Simulation summary

| crystal | symmetry | method | remark | energy relative to the P-62m structure [meV/atom] |
|---|---|---|---|---|
| Ti2Ge | P4/nmm | rVV10 | doubtful: it includes the strain energy of another functional's geometry | 28.40 |